Compound & Space group & Theory & Mixing enthalpy with respect to C2 SnSiO$_4$ and C2 GeSiO$_4$ [meV/atom] \\
\hline
triclinic SnGeSi$_2$O$_8$ & P1 & PBE+D3(BJ) & -5.129 \\